Simulation summary

compound; symmetry; case; functional; remark; Arrhenius activation energy of the c-axis mass-transport diffusion coefficient of Ti (not the tracer coefficient) at 300 °C [eV]; log10 D_Ti (cm²/s) at 100 °C, ∥ c, net transport, not tracer; log10 D_Ti (cm²/s) at 300 °C, ∥ c, net transport, not tracer; log10 D_Ti (cm²/s) at 400 °C, ∥ c, net transport, not tracer
titanium disilicide (TiSi2); Cmcm, no. 63; 0.2 at.% excess Ti; PBEsol + transition-state theory with r2SCAN vibrations; "the same calculation in r2SCAN missed its lab check on diffusion in compounds; leaves out a mechanism that could be faster; a lower path may exist"; 5.14; -67.1; -42.9; -36.2